1. gaseous SbClBr, name: bromochloroantimony: ωB97M-V//ωB97X-D3(BJ) (remark: a ground state's spin is unsure) change in the anion's energy on relaxing from the neutral's geometry -0.14 eV
2. zinc-blende boron phosphide (F-43m, No. 216), Ge replacing B, charge state +1, free-carrier scattering neglected: r2SCAN + T-matrix and Boltzmann transport (remark: this method missed its lab check on dopants that give free carriers) lattice thermal conductivity at 300 K (1e17 defects/cm³) 468 W/(m K), lattice thermal conductivity at 300 K (1e18 defects/cm³) 438 W/(m K), lattice thermal conductivity at 300 K (1e19 defects/cm³) 332 W/(m K), lattice thermal conductivity at 300 K (1e20 defects/cm³) 169 W/(m K), lattice thermal conductivity at 300 K (1e21 defects/cm³) 58.5 W/(m K)
3. EtI adsorbed on bare Mo(110), undissociated, 0.89 molecules/nm²: r2SCAN+rVV10 (remark: at best metastable, as a reacted form is lower in r2SCAN+rVV10) shortest bond from adsorbate I to surface Mo 2.79 Å, largest change in I-C bond length on adsorption 0.149 Å, largest change in C-H bond length on adsorption 0.019 Å, largest change in C-C bond length on adsorption -0.018 Å
4. Si–N bond cleavage in the silicon nitride cluster model Si(NH2)3-NHSiH3 by F⁻ with NH4⁺ in aqueous solution, 3 more waters included explicitly, 1 mol dm⁻³ etchant with its components already associated, proceeds associatively: PBE0-D3(BJ)/SMD//B3LYP-D4 (remark: this method missed its lab check; the change with temperature is unreliable; probably overstates the barrier, as another protonated group would leave first; ωB97M-V's Si-N barriers are far below those from measured etch rates) log10 of the Eyring rate per bond in s⁻¹ (80 °C, 1 mol/L of preassociated etchant) 3.5
5. amorphous Ta2O5 with 4.7 OH per 100 Å² of surface, reaction O-[C4H12NSi]* + HfCl4 → O-HfCl3* + [C4H12NSi]Cl at a full inhibitor layer of bis(dimethylamino)dimethylsilane (bound by SiMe2(NMe2)2 + H* → SiC4H12N* + C2H7N; 3.1 per nm²), less one molecule per cell,, lateral cell area: 1.27 nm²: HSE06-D3(BJ)//r2SCAN+rVV10 (remark: not checked against measurements; one patch of a glass that a learned potential made; the slab has a lower form) transition-state energy (relative to the separated reactants) 0.69 eV, reaction energy (from the separated reactants to the adsorbed products) -0.69 eV
6. model structure 2 for the SiO2-on-Si(001) system, Si atom (bonded to 1 O at 1.65 Å and 3 Si at 2.33 to 2.50 Å; 2.5 Å from the defect's centre; 2.4 Å into the Si from the interface) at interstitial H (charge -1; at the interface) in a stack: PBEsol ΔSCF on HSE06 geometries (remark: atoms' shifts narrowly missed their lab check; one small model of the interface; the frozen core made Si's shifts 12% too large in test molecules) core-level Si 2p binding-energy shift (relative to the same atom without the defect) -0.96 eV, initial-state part of the Si 2p shift (relative to the same atom without the defect) -0.87 eV, final-state (screening) part of the Si 2p shift (relative to the same atom without the defect) -0.09 eV
7. α-cristobalite SiO2(101) with 4.9 Q3 silanols (single Si-OH) per nm², reaction O-H* + SiMe3(OMe) → O-SiMe3* + MeOH (first ligand exchange), 1.63 nm² slab cell: ωB97M-V//r2SCAN+rVV10 with a CCSD(T) cluster correction (remark: r2SCAN+rVV10 missed its lab check on barriers) activation barrier (from the adsorbed state) 1.33 eV, transition-state energy (relative to the separated reactants) 0.49 eV, reverse barrier (from the adsorbed products) 1.77 eV
8. W (Im-3m), He trapped at a vacancy: RPBE on rescaled r2SCAN geometries (remark: not checked against measurements) log10 of the vacancies per host atom needed to trap half of the He (100 °C) -63.8, log10 of the vacancies per host atom needed to trap half of the He (400 °C) -35.0, log10 of the vacancies per host atom needed to trap half of the He (800 °C) -21.7
9. CuAu-I ordered InGaAs2, P replacing As next to an As vacancy, atomically ordered alloy, minimum-energy site along the migration pathway: hybrid DFT (HSE06) (remark: a rival form or path lies close; not checked against measurements) relaxation volume (charge +1, Fermi level at the valence band top) -13.5 Å³, relaxation volume (charge +1, Fermi level at the conduction band bottom) 3.2 Å³
10. step from cyclo[C(CH2CH3)(O)CCCHCH]* and O* (initial state) to cyclo[C(CH2CH3)(O)CCCCH]* and OH* (final state) on the Ru(10-15) facet: optB88-vdW//rev-vdW-DF2 (remark: not checked against measurements) reaction energy (each species adsorbed separately) 0.50 eV
11. GaP (gallium(III) phosphide), Ga vacancy, charge -1, spin 1, about C3v symmetry, nucleus: P with 4 Ga at 2.36 to 2.39 Å, 3.91 Å from the atom with the most spin, mean of 6 alike: hybrid DFT (HSE06) net spin on the atom (in its Voronoi cell) 0.039 electrons, net s spin on the atom (in its PAW sphere) 0.002 electrons, net p spin on the atom (in its PAW sphere) 0.024 electrons
12. sapphire (aluminum oxide), interstitial H atom, charge 0, spin 1/2, about S6 symmetry, nucleus: O with 4 Al at 1.86 to 1.97 Å, 4.64 Å from the atom with the most spin, mean of 6 alike: hybrid DFT (HSE06) (remark: this charge is never the stable one) principal ¹⁷O hyperfine value (smallest in size) -1.19 MHz, principal ¹⁷O hyperfine value (middle in size) -1.19 MHz, principal ¹⁷O hyperfine value (largest in size) -2.09 MHz, core-polarization part of the isotropic ¹⁷O hyperfine coupling 0.14 MHz
13. wurtzite Zn0.67Mg0.33O with Se on 8.33% of the anion sites, stress-free, one quasi-random Zn32Mg16O44Se4 cell: hybrid DFT (HSE06) (remark: not checked against measurements) longitudinal sound speed along c at open circuit 6.59 km/s
14. HfZrO4 (HZO) (Pc, No. 7), Sc replacing Hf next to an interstitial H atom, polar orthorhombic phase, Hf and Zr in alternate (001) planes, charge +1, C1 symmetry, local vibrational mode: the highest of 3, mainly a stretch of O-H: PBEsol at r2SCAN's lattice harmonic wavenumber 3277 cm-1
15. low-density a-InGaZnO4 model with ρ = 4.75 g·cm⁻³, O atom (bonded to 3 In and 1 Ga; to 2 In and 1 Ga without the defect; 2.70 Å from the defect) at interstitial H (charge -1; as H on metal; nearest metals Zn at 1.7 Å, In at 1.9 Å, In at 3.4 Å, Zn at 3.5 Å and Ga at 3.5 Å): HSE06 on r2SCAN geometries (remark: such values missed their lab check; a learned potential made the glass; usually not the lowest form at this charge; includes a lasting rearrangement of the glass) quadrupole coupling C_Q of ¹⁷O -4.65 MHz
16. aqueous-phase H2O2 oxidation of the Si-Si bond in SiF2-Si on a silicon (100) surface modeled by an edge of a ten-atom silicon cage with H termination, with 3 extra water molecules treated explicitly, 1 mol L⁻¹ etchant, oxidation via a multistep mechanism: r2SCAN-D4/SMD//B3LYP-D4 (remark: this method missed its lab check) Gibbs energy of the reactant complex relative to the separated reactants (25 °C) 31.9 kJ/mol, Gibbs energy of the intermediate relative to the separated reactants (adduct, 25 °C) 28.8 kJ/mol, Gibbs energy of the second transition state relative to the separated reactants (Si-O forms, Si-Si breaks, O-O breaks and H transfer, 25 °C) 19.9 kJ/mol, Gibbs energy of the product complex relative to the separated reactants (25 °C) -487.0 kJ/mol
17. gas-phase dissociative ionization e⁻ + Rh(chd) → Rh⁺ + chd + 2 e⁻, chd: 1,3-cyclohexadiene: PBE0-D3(BJ)//ωB97X-D3(BJ) (remark: not checked against measurements; an atom's spin-orbit lowering may be too small) thermochemical threshold energy at 0 K 9.48 eV
18. MgCl2(10-14), reaction Mg(NMe3)* + NMe3(g) → Mg(NMe3)2* at a top Mg atom (originally bonded to 5 Cl), 1.56 nm² cell: HSE06-D3(BJ)//r2SCAN+rVV10 (remark: not checked against measurements; a state may be metastable) reaction energy of the ligand's uptake -0.20 eV
19. Ir3Ge7 (Im-3m, No. 229), r²SCAN geometry: DFT-PBEsol ballistic conductance per area (across the (001) plane) 0.0877 ×10¹⁵ S/m², ballistic conductance per area (across the (110) plane) 0.0851 ×10¹⁵ S/m², ballistic conductance per area (across the (111) plane) 0.0857 ×10¹⁵ S/m²
20. B + Hf system (two neutral atoms in free space), for the lowest state found, signed by the polarity of the hafnium end: scalar-relativistic r2SCAN dipole moment (1 Å apart) 0.25 D, dipole moment (1.1 Å apart) 0.41 D, dipole moment (1.2 Å apart) 2.07 D, dipole moment (1.3 Å apart) 3.67 D, dipole moment (1.4 Å apart) 4.59 D, dipole moment (1.5 Å apart) 3.85 D
21. gas-phase reaction AlMe3(NH3) → AlMe3 + NH3: a collision-limit estimate on r2SCAN-D4//PBE0-D3(BJ) (remark: not checked against measurements) log10 of an upper bound on the high-pressure rate constant in s⁻¹ (200 °C) 6.6, log10 of an upper bound on the high-pressure rate constant in s⁻¹ (300 °C) 8.4, log10 of an upper bound on the high-pressure rate constant in s⁻¹ (400 °C) 9.6
22. Al3Zr (zirconium trialuminide) (I4/mmm, No. 139), interstitial F atom, Strukturbericht D0_23: PBEsol + defect scattering theory (remark: not checked against measurements) residual resistivity in the dilute limit (averaged over directions) 25.5 μΩ cm per at.%
23. clean (100)-oriented TiN surface, reaction [C4H9S]* + HfCl4 → Cl* + [C4H9S]HfCl3 at a full inhibitor layer of butanethiol (bound by BuSH → C4H9S* + ½ H2; 5.6 per nm²), lateral cell area: 1.78 nm²: rev-vdW-DF2//r2SCAN+rVV10 (remark: not checked against measurements; in the adsorbed product the ligand only bridges to the surface; other bonds change too; the reference layer relaxed to a lower form) reaction energy (from the separated reactants to the adsorbed products) 0.66 eV
24. Ga on Hf's site near the interface of amorphous HfO2 on amorphous InGaZn4O7, 0.7 Å into the amorphous HfO2 from interface 1, at a site bonded to 5 O: hybrid DFT (HSE06) (remark: one site in one model; this method missed its lab check; includes rebonding) mass-weighted displacement ΔQ between the charge states (+1/-1) 13.0 amu^½ Å
25. third transition state in the aqueous cleavage of the Si-N bond of Si(OH)3-NHCH3 (a cluster model of SiCN) by water, 3 further explicit waters, in pure water, associative path; at this point: Si-N breaks: B3LYP-D4/C-PCM Si-N distance (bond to the leaving group) 2.619 Å, magnitude of the imaginary frequency 84 cm-1
26. gas-phase dissociative electron attachment e⁻ + Si(OMe)2(OiPr) → Si(OMe)2 + OiPr⁻: PBE0-D3(BJ)//ωB97X-D3(BJ) (remark: not checked against measurements) thermochemical threshold energy at 0 K 1.24 eV
27. gas-phase reaction HfCl3I → HfCl3 + I: CCSD(T)//PBE0-D3(BJ) (remark: not checked against measurements) bond dissociation enthalpy at 298 K 355.6 kJ/mol
28. the reaction SiFI* → SiF* + I* on Ru/Si-terminated CsCl-type RuSi(110): rev-vdW-DF2 (remark: this method missed its lab check) activation barrier from the adsorbed reactant 0.06 eV
29. AlN (aluminum nitride), O replacing N, most stable configuration of each charge state: hybrid DFT (HSE06) (remark: not checked against measurements) lowest principal value of the elastic dipole (positive if it expands the crystal) (charge +1, Fermi level at the valence band top) -4.3 eV, middle principal value of the elastic dipole (positive if it expands the crystal) (charge +1, Fermi level at the valence band top) -4.3 eV, highest principal value of the elastic dipole (positive if it expands the crystal) (charge +1, Fermi level at the valence band top) 4.3 eV
30. Hf on Ta's site in amorphous Ta4N5, mean over sites: PBEsol on r2SCAN geometries (remark: not checked against measurements; a learned potential made the glass) substitution energy (against bulk Hf and bulk Ta) -1.07 eV
31. Si-rich hydrogenated amorphous silicon nitride (a-SiN:H, 13 at.% H, Si52N56H16 supercell), reaction Si-N + H2 → Si-H + H-N of one molecule with one Si-N bond, lowest among the bonds of this kind examined: rev-vdW-DF2 on r2SCAN+rVV10 geometries (remark: barely checked against measurements; the glass is a bond-switching model; probably about 0.2 eV too low, to judge by coupled cluster on molecules) transition-state energy (relative to the free gas and the empty glass) 1.32 eV
32. In at the Cu/TiN coincidence phase boundary with (111) planes facing each other and N-terminated TiN, substitutional on Cu (0.8 Å from the interface plane, one solute per 0.66 nm²), 4:3 commensurate cells, misorientation 30°, TiN strains -2.4% and -2.4%: DFT (r2SCAN) (remark: not checked against measurements; an idealized interface, with no sites tried inside the TiN) segregation energy from a substitutional site in bulk Cu (negative if bound) 0.29 eV